DFT results

## Ti2Pd3In in P-3m1, Ni substituting for Pd (next to 1 In, 6 Pd and 7 Ti), 1 in 18
HSE06 results
DOS within ~0.4 eV of E_F: 0.568 states/eV per atom

## trigonal SeTe7TiZr3 in P3m1
r2SCAN+D3(BJ) results
remark: doubtful: the k-mesh, or the interpolation on it, may be too coarse
DOS within ~0.4 eV of E_F: 0.372 states/eV per atom